First-principles data

Zr₃CN₂ [P3̄m1]; r²SCAN; average volume per atom 12 Å3/atom
(103)-oriented Fe₄Al₃Si surface [P4/mmm]; r²SCAN; electron work function 4.5 eV
CsNaHfTe₃ [C2/c]; r²SCAN; ε∞ (r2SCAN) 5.55
Mg₅Tl₂ [Ibam]; r²SCAN; density 5.48 g cm⁻³; energy above the convex hull of competing phases -5 meV/atom; cohesive energy (E_coh) 1.88 eV per atom; DOS at the Fermi level 0.34 per eV per atom [lab value: density 5.43 g/cm³ (Mg5Ga2 type, powder, X-ray density)]
In₃VO₆ [R3̄]; r2SCAN+U with independent particles and r2SCAN+U's gap, at long wavelengths; long-wavelength birefringence in the independent-particle approximation 0.058; n(0) (IPA) 2.16
Ba₂Nb₂O₇ [P1̄]; an optimally tuned hybrid with spin-orbit coupling; calculated bandgap energy 7.0 eV
Tc3Fe13 [Amm2], (031) surface; r²SCAN; E_surf 2.8 J m⁻²
cubic pyrochlore yttrium pyrogermanate; r²SCAN; r2SCAN phonon thermal conductivity κph in the direction of best heat conduction at 300 K 7.61 W/m-K
scandium oxysulfide (Sc₂O₂S) [P6₃/mmc]; AMSET without the carriers' screening of phonons (r2SCAN's bands fitted to HSE06's, with spin-orbit coupling); ratio of POP to total scattering rate for electrons in the pristine crystal at T = 600 K 100 %; AMSET n-type PF_best/PF_worst at 600 K and the optimal doping for the best axis 1.7; AMSET power factor at 600 K and optimal electron doping along the most favourable axis 6.4 μW/(cm K²); AMSET n-type conductivity at 600 K for n = 10¹⁹ cm⁻³ 18 S/cm; AMSET carrier mobility at an n-type doping level of 10¹⁹ cm⁻³ and T = 600 K 11 cm² V⁻¹ s⁻¹
AsSeS [C2/m]; r2SCAN+D4; ΔHf 0.0 eV per atom
La₂GeCl₂ [R3̄m]; r2SCAN+rVV10; ΔHf -2.0 eV per atom
(001)-oriented HgIn₄Te₃ surface [C2/m]; r²SCAN; E_surf 0.2 J m⁻²